Q: What does r2SCANh give for Bi2Ti3O9 [#11]?
A: The theoretical bandgap energy is 2.98 eV.

Task: estimate the r2SCAN+rVV10 result for AgNbN2 [#166].
Answer: theoretical bandgap energy 1.02 eV

Q: What does DD-RSH-CAM with spin-orbit coupling give for YIn7N8 [#156]?
A: The theoretical bandgap energy is 1.18 eV.

Q: What does r²SCAN give for YScTe2Se2 [P-1]?
A: The theoretical bandgap energy is 0.59 eV.